Calculated properties

With r2SCAN+U with independent particles and r2SCAN+U's gap, where absorption reaches 1 per μm, we obtain for La2TiVO6 (space group No. 14) (remark: by direct transitions alone, 0.16 eV above the indirect gap) a photon energy at which the absorption coefficient reaches 1 μm⁻¹ of 1.19 eV. With r2SCAN meta-GGA, we obtain for the (110) surface of CsTlZnSiTe4 (space group C2/c) a surface energy of 0.14 J/m^2.